Simulation summary

Within r2SCAN meta-GGA, CoMnZrHf (#216) is found to have a computed band gap with spin-orbit coupling of 0.00 eV.
Within r2SCAN meta-GGA, AlGa2Hf (#123) is found to have a computed band gap with spin-orbit coupling of 0.00 eV.
BiGaMg6 (#38) was studied in r2SCAN meta-GGA, where its computed band gap with spin-orbit coupling equals 0.00 eV.
PtNi2Si2 (#127) was studied in r2SCAN meta-GGA, where its computed band gap with spin-orbit coupling equals 0.00 eV.
Au2Zr (#191) was studied in r2SCAN meta-GGA, where its computed band gap with spin-orbit coupling equals 0.00 eV.
Within r2SCAN meta-GGA, IrMn5 (#38) is found to have a computed band gap with spin-orbit coupling of 0.00 eV.
Within r2SCAN meta-GGA, ordered Ni3Sn0.5Si0.5 (#123) is found to have a computed band gap with spin-orbit coupling of 0.00 eV.
Within HSE06 hybrid DFT, ordered ScSb0.5P0.5 (#166) is found to have a computed band gap with spin-orbit coupling of 0.00 eV.
Ti2HfTe4 (#12) was studied in r²SCAN+rVV10, where its computed band gap with spin-orbit coupling equals 0.00 eV.
Within r²SCAN+rVV10, Y3P2Te (#194) is found to have a computed band gap with spin-orbit coupling of 0.00 eV.
VMnTlSe3 (#63) was studied in r2SCAN meta-GGA, where its computed band gap with spin-orbit coupling equals 0.00 eV.
BiLaSr (#139) was studied in r²SCAN+rVV10, where its computed band gap with spin-orbit coupling equals 0.00 eV.
Within r2SCAN meta-GGA, IrRhB (#43) is found to have a computed band gap with spin-orbit coupling of 0.00 eV.
Within r2SCAN meta-GGA, AlZnPtRu (#216) is found to have a computed band gap with spin-orbit coupling of 0.00 eV.
Within r²SCAN+rVV10, BaCuBiAs (P4/nmm) is found to have a computed band gap with spin-orbit coupling of 0.00 eV.
Within r2SCAN meta-GGA, Pd2Ca3Sb2 (#57) is found to have a computed band gap with spin-orbit coupling of 0.00 eV.
Within r2SCAN meta-GGA, PtCrO4 (I41md) is found to have a computed band gap with spin-orbit coupling of 0.00 eV.
Within r2SCAN meta-GGA, Ca2LaIr9 (R-3m) is found to have a computed band gap with spin-orbit coupling of 0.00 eV.
Within r2SCAN meta-GGA, PtRh2Co (#123) is found to have a computed band gap with spin-orbit coupling of 0.00 eV.
Within r²SCAN+U, Mn2Fr3O8 (#166) is found to have a computed band gap with spin-orbit coupling of 0.00 eV.
TaFr2Po3O12 (#166) was studied in r2SCAN meta-GGA, where its computed band gap with spin-orbit coupling equals 0.00 eV.
SnPd15Mg4 (#123) was studied in r2SCAN meta-GGA, where its computed band gap with spin-orbit coupling equals 0.00 eV.
PtRhCoNb (#47) was studied in r2SCAN meta-GGA, where its computed band gap with spin-orbit coupling equals 0.00 eV.
Ru3ZrHf2 (#123) was studied in r2SCAN meta-GGA, where its computed band gap with spin-orbit coupling equals 0.00 eV.